Calculated properties

According to r2SCAN, Co2PdP (Cmcm, No. 63) has an absorption of a small sphere in water (400 to 700 nm) of 17 μm²/μm³ and an absorption of a small sphere in water (700 to 1350 nm) of 4.8 μm²/μm³. At the r2SCAN level, TiPtAl (P-62c, No. 190) shows an absorption of a small sphere in water (400 to 700 nm) of 14 μm²/μm³ and an absorption of a small sphere in water (700 to 1350 nm) of 3.2 μm²/μm³. According to r²SCAN+rVV10, BaZrZnAs3 (P21/m, No. 11) has an absorption of a small sphere in water (400 to 700 nm) of 16 μm²/μm³ and an absorption of a small sphere in water (700 to 1350 nm) of 7.2 μm²/μm³. At the r2SCAN level, Zr2PS (R3m) shows an absorption of a small sphere in water (400 to 700 nm) of 25 μm²/μm³ and an absorption of a small sphere in water (700 to 1350 nm) of 5.7 μm²/μm³.